Computed values

Formula & Space group & Functional & Refractive index & n$_{max}$ − n$_{min}$ \\
\hline
CuAl3As2Se2 & P-4m2 & r2SCAN, of the electrons alone, at long wavelengths & 2.757 & 0.035 \\